Calculated properties

Within GFN1-xTB (tight binding), Td-tungsten diselenide (remark: doubtful: it relaxed to a cell whose proportions differ from the given one's by over 8%) is found to have a computed gap between filled and empty levels of 0.000 eV.
Within LDA, a neutral selenium-site vacancy (V(Se)) (site 4 of 4) in a sheet of GeSb2Se4 (supercell size: 28 atoms) is found to have a computed gap between filled and empty levels of 0.184 eV.
Within optB86b-vdW, sulfur-site chlorine (Cl(S)) (site 2 of 3) in Zr2Sn2S5Se3 (Cm, No. 8) (on 1 of 10 sublattice sites) is found to have a computed gap between filled and empty levels of 0.000 eV.
Selenium-site chlorine (Cl(Se)) (site 5 of 5) in Cd4Hg2SSe5 (P3m1, No. 156) (on 1 of 15 sublattice sites) was studied in r²SCAN, where its computed gap between filled and empty levels equals 0.000 eV.
Within GGA-PBE, germanium-site bismuth (Bi(Ge)) (next to 2 Si and 2 Sn) in SnSi3Ge4 (Amm2, No. 38) (on 1 of 16 sublattice sites) is found to have a computed gap between filled and empty levels of 0.000 eV.
Al substituting for Ge in Ge3As4 (I-43d) (1 in 12) was studied in PBE+rVV10L, where its computed gap between filled and empty levels equals 0.000 eV.
Antimony-site tellurium (Te(Sb)) (next to 2 Al, 1 Ga and 1 In) in aluminum indium gallium antimonide AlInGa2Sb4 (Pm, No. 6) (25% Te doping) was studied in LDA, where its computed gap between filled and empty levels equals 0.000 eV.
Hf3ZrSe6Te2 (Pm, No. 6) was studied in HSE, where its computed gap between filled and empty levels equals 0.116 eV.
Within HSE, oxygen-site nitrogen (N(O)) (site 1 of 2) in sodium tantalum niobium oxide Na2TaNbO6 (R3, No. 146) (on 1 of 18 sublattice sites) (remark: doubtful: the step to a band edge, which was taken from another method's bands, may not hold here) is found to have a computed gap between filled and empty levels of 0.000 eV.
Within r2SCAN+D3(BJ)-ATM, antimony-site silicon (Si(Sb)) (site 2 of 2) in In5P3Sb2 (R3m, No. 160) (25% Si doping) is found to have a computed gap between filled and empty levels of 0.000 eV.
A neutral gallium antisite on the selenium site (Ga(Se)) (site 1 of 2) in Ga4TeSe2S (P3m1, No. 156) (supercell size: 32 atoms) was studied in PBE+D4 (remark: doubtful: the moment doesn't fit the electron count, so bands are partly filled on this k-mesh), where its computed gap between filled and empty levels equals 0.000 eV.
Within LDA, N substituting for C (site 2 of 2) in C (R-3m) (1 in 64) is found to have a computed gap between filled and empty levels of 0.000 eV.